First-principles data

| compound | space group | system | theory | remark | result |
|---|---|---|---|---|---|
| orthorhombic nickel germanide | - | (100) surface plane, 10.6-Å-thick slab | GGA-PBEsol | - | density of states within about 0.2 eV of the Fermi level 0.451 states/eV per atom |
| Ni3Pd2 | C2/m | (001) surface plane, 10.9-Å-thick slab | DFT-LDA | - | density of states within about 0.2 eV of the Fermi level 1.574 states/eV per atom; spin polarisation near the Fermi level -74.61 %; largest spin moment on one atom 0.794 μB |
| fcc titanium | - | (110) surface plane, 11.5-Å-thick slab | GGA-PBE | - | density of states within about 0.2 eV of the Fermi level 1.557 states/eV per atom |
| SnCuAg2 | Pmn21 | (100) surface plane, 4.6-Å-thick slab | optB88-vdW | - | density of states within about 0.2 eV of the Fermi level 0.489 states/eV per atom |
| δ-hafnium mononitride | - | (001) surface plane, 4.5-Å-thick slab | AM05 | - | density of states within about 0.2 eV of the Fermi level 0.466 states/eV per atom |
| ZrTiN2 | P4/mmm | (110) surface, 11.0 Å film | GGA-PBEsol | - | density of states within about 0.2 eV of the Fermi level 0.402 states/eV per atom |
| TiSi (titanium monosilicide) | Cmmm | (010) surface plane, 10.5-Å-thick slab | GGA-PBE | - | density of states within about 0.2 eV of the Fermi level 0.704 states/eV per atom |
| Co3NiCu2 | C2/m | - | DFT-LDA | - | density of states within about 0.2 eV of the Fermi level 1.319 states/eV per atom; spin polarisation near the Fermi level -71.15 %; largest spin moment on one atom 1.464 μB |
| NbZrCN | R3m | - | rev-vdW-DF2 | - | density of states within about 0.2 eV of the Fermi level 0.326 states/eV per atom; mean Fermi velocity 6.830 10⁵ m/s |
| CaBi2 | Cmcm | (110) surface, 9.1 Å film | DFT-LDA | - | density of states within about 0.2 eV of the Fermi level 0.403 states/eV per atom |
| Cu6Ni | - | (001) slab, ~8 Å thick ({311} of the parent cubic lattice), outermost Cu replaced by Ag | DFT-LDA | - | density of states within about 0.2 eV of the Fermi level 0.394 states/eV per atom |
| Hf3Sb | P63/mmc | - | r2SCAN meta-GGA | - | density of states within about 0.2 eV of the Fermi level 1.140 states/eV per atom |
| RuCuAl2 | P4/mmm | (110) surface, 6.4 Å film | GGA-PBEsol | - | density of states within about 0.2 eV of the Fermi level 0.415 states/eV per atom |
| PdNi3 | Pmmm | - | WC | - | density of states within about 0.2 eV of the Fermi level 1.637 states/eV per atom; spin polarisation near the Fermi level -79.86 %; largest spin moment on one atom 0.711 μB |
| Ta2VCN2 | Amm2 | (010) surface, 4.5 Å film | DFT-LDA | - | density of states within about 0.2 eV of the Fermi level 0.818 states/eV per atom |
| AlGaNAs | P3m1 | - | LDA+SOC | - | density of states within about 0.2 eV of the Fermi level 0.145 states/eV per atom |
| VKSe2 | C2/c | - | GGA-PBE | - | density of states within about 0.2 eV of the Fermi level 0.598 states/eV per atom |
| orthorhombic nickel monosilicide | Pnma | (100) surface plane, 5.2-Å-thick slab | GGA-PBEsol | - | density of states within about 0.2 eV of the Fermi level 0.722 states/eV per atom |
| MnAs | Pnma | (001) surface, 11.9 Å film | AM05 | - | density of states within about 0.2 eV of the Fermi level 0.731 states/eV per atom; spin polarisation near the Fermi level -26.46 %; largest spin moment on one atom 2.832 μB |
| IrRu | P4/mmm | - | GGA-PBEsol | - | density of states within about 0.2 eV of the Fermi level 0.935 states/eV per atom; mean Fermi velocity 6.663 10⁵ m/s |
| CuYAs2 | P4/nmm | (100) surface plane, 3.9-Å-thick slab | GGA-PBE | doubtful | density of states within about 0.2 eV of the Fermi level 0.214 states/eV per atom |
| W2NbTaO8 | Cmmm | (010) surface plane, 10.4-Å-thick slab | GGA-PBE | - | density of states within about 0.2 eV of the Fermi level 0.459 states/eV per atom |
| Al2CuCo | - | (110) slab, approximately 10 Å thick | GGA-PBE | - | density of states within about 0.2 eV of the Fermi level 0.478 states/eV per atom; largest spin moment on one atom 0.476 μB |
| monteponite (cadmium(II) oxide) | - | - | GGA-PBE | - | density of states within about 0.2 eV of the Fermi level 0.036 states/eV per atom |
| V2N (divanadium nitride) | I41/amd | - | GGA-PBE | - | density of states within about 0.2 eV of the Fermi level 0.883 states/eV per atom |
| Pd3PtTe4 | - | (10-10) film, about 7 Å thick | DFT-LDA | - | density of states within about 0.2 eV of the Fermi level 0.493 states/eV per atom |
| VTiO4 | Cmmm | (010) surface plane, 9.9-Å-thick slab | GGA-PBE | - | density of states within about 0.2 eV of the Fermi level 0.346 states/eV per atom; spin polarisation near the Fermi level 99.92 %; largest spin moment on one atom 1.370 μB |
| Zn2NbZr | Amm2 | (010) surface plane, 7.9-Å-thick slab | r2SCAN meta-GGA | - | density of states within about 0.2 eV of the Fermi level 1.008 states/eV per atom |
| Ni2B (dinickel boride) | I4/mcm | - | DFT-LDA | - | density of states within about 0.2 eV of the Fermi level 0.629 states/eV per atom |
| TiHf4C5 | C2/m | (100) surface plane, 4.6-Å-thick slab | GGA-PBE | - | density of states within about 0.2 eV of the Fermi level 0.777 states/eV per atom |
| V2Nb3N5 | Amm2 | (010) surface plane, 14.3-Å-thick slab | GGA-PBEsol | - | density of states within about 0.2 eV of the Fermi level 0.376 states/eV per atom |
| ScTaGa2As2 | F222 | (110) surface, 4.4 Å film | revPBE | - | density of states within about 0.2 eV of the Fermi level 0.424 states/eV per atom |